Calculated properties

formula & case & theory & remark & electronic energy of the fourth transition state relative to the separated reactants (Si-N breaks) [kJ/mol] \\
\hline
aqueous-phase acidic hydrolysis of the silicon–nitrogen bond by H3O⁺ in silicon nitride modeled as the Si(NH2)2(OH)-NH2 cluster & 3 further explicit waters, etchant at 1 mol/L, associative path & ωB97M-V/SMD//B3LYP-D4 & this method missed its lab check & -120.8 \\